YTiSbO$_6$ (P312, No. 149) by r2SCAN meta-GGA => magnetic moment per atom 0.0 μB/atom
Sc32GaSb31 (Im-3m), no spin by r2SCAN meta-GGA => heat of formation -0.7 eV/atom
La$_2$SbI$_2$ (R$\bar{3}$m, No. 166) by rev-vdW-DF2 => heat of formation -1.4 eV/atom
VZn$_2$ (I4/mmm, No. 139), (001) facet by r2SCAN meta-GGA => surface energy σ 1.3 J m⁻²
Nb$_4$W$_3$ (R$\bar{3}$m, No. 166), (0001) facet by the study of adsorption in HSE06 (starting from r2SCAN's structures) (remark: on one of two sides that nearly tie) => DFT-HSE06 adsorption energy of atomic hydrogen -0.89 eV, DFT-HSE06 adsorption energy of atomic nitrogen -2.21 eV, difference in adsorption energies (H minus N) at the HSE06 level 1.32 eV
Cu$_4$Hg$_8$Ga$_3$TaS$_{16}$ (I$\bar{4}$, No. 82) by r2SCAN meta-GGA => max. atomic moment 0.51 Bohr magnetons, saturation magnetization 0.00 T, modulus of the electron spin polarization P(E$_F$) 0.00 %, energy advantage of parallel spin alignment over the best alternative arrangement -11 meV per magnetic atom
SrNi$_3$ (R$\bar{3}$m, No. 166) by r2SCAN meta-GGA => heat of formation 0.0 eV/atom
HfTa$_2$C$_2$ (R$\bar{3}$m, No. 166) by r2SCAN meta-GGA => heat of formation -0.9 eV/atom
La$_2$Rh$_3$Cu (R$\bar{3}$m, No. 166), (10$\bar{1}$4) facet by r2SCAN meta-GGA => surface energy σ 1.4 J m⁻²
InGaN2 (Pmc21), interstitial Al by r2SCAN meta-GGA => V(host + one Al atom) − V(host) 22.5 Å^3, net spin moment change of the simulation cell after inserting one aluminum atom 0.00 Bohr magnetons
Sc4In2O9 (P-3c1), neutral O vacancy, O-rich by r2SCAN meta-GGA => E$_{form}$ 5.1 eV
Ag$_8$Cd$_{16}$Ga$_7$AsS$_{32}$ (Cm, No. 8), (110) facet by r2SCAN meta-GGA => surface energy σ 0.3 J m⁻²